Computed values

compound; space group; system; theory; remark; work function φ [eV]
Ta3V2Mo3(010); Immm; 11.2 Å thick layer; DFT-HSE06; -; 4.85
SrCaAg3; Cmcm; (010) surface, 13.9 Å film; DFT-r2SCAN; -; 2.87
BaMg2AuAg(100); I4mm; 4.5 Å thick layer; mBEEF; -; 2.96
ReSeTe; -; As substituting for Se (site 1 of 2) in a sheet, 1 in 12; DFT-PBEsol; doubtful; 4.84
YTi2Ga2(100); I4/mmm; 8.0 Å thick layer; DFT-PBEsol; -; 3.76
MgTaPt2(110); P4/mmm; 10.1 Å thick layer; rev-vdW-DF2; -; 4.72
HfZrS2Te2; -; substitutional bismuth on the tellurium site (next to 2 Hf and 1 Zr) in a sheet, dopant: Bi, 8.33%; optB88-vdW; -; 5.16
TiMnRh2; P4/mmm; (110) surface, 8.7 Å film; DFT (LDA); -; 4.85
V2W(10-10); P-3m1; 7.3 Å thick layer; DFT-r2SCAN; -; 3.88
Mo2CoNi2Si4; P-3m1; (10-10) surface, 6.5 Å film; DFT-HSE06; -; 4.74
MgFeIr2(110); Fm-3m; 8.5 Å thick layer; MVS; doubtful; 4.38
Ti4Co5Cu; P4/mmm; (110) surface, 8.4 Å film; DFT-PBEsol; -; 4.43
Sr2Ag6Sn(11-20); P-3m1; 11.9 Å thick layer; DFT-r2SCAN; -; 3.67
Hf2Ta3Si4(010); P2_1/c; 10.2 Å thick layer; DFT-PBEsol; -; 3.78
SrPtCuAl5(010); Imm2; 7.3 Å thick layer; r2SCAN+D3(BJ)-ATM+SOC; -; 3.89
WMoSi2; P4mm; (110) surface, 13.4 Å film; DFT-PBEsol; -; 4.54
Sr2Cu3Al6(10-10); P-62m; 20.1 Å thick layer; r2SCAN+D3(BJ)-ATM; -; 2.94
BaPt2AsSb(010); P2_1/m; 9.3 Å thick layer; DFT-r2SCAN; -; 3.73
Cu2Al(11-20); P-3m1; 8.2 Å thick layer; DFT-PBEsol; -; 4.70
RhAl3(11-20); P6_3/mmc; 8.5 Å thick layer; DFT-r2SCAN; -; 4.57
Nb5S2(110); I4/mmm; 7.1 Å thick layer; r2SCAN+rVV10; -; 4.12
La2ZnIn; P4/mmm; (110) surface, 10.6 Å film; DFT-HSE06; doubtful: the cells may differ in a second way, such as a distortion that only some of them made, so their differences needn't come from the stated change; 3.00
NiCuTe; -; film with its surfaces parallel to the (001) planes, around 12 Å in thickness, indices relative to the ordered structure's axes, outermost Cu exchanged for Fe; DFT-HSE06; doubtful; 4.10
SnGeSSe; Pmmn; (100) surface, 6.0 Å film; DFT-HSE06; doubtful; 4.19